Si vacancy with added 2 H near the interface of Si3N4 on Si(001), 3.8 angstroms inside the silicon from interface 1 by TASK (remark: one site in one model; shallow levels aren't counted) => energetically favored charge state with E$_F$ at the VBM of silicon 1 e, equilibrium defect charge for the Fermi level at E$_C$ of Si -1 e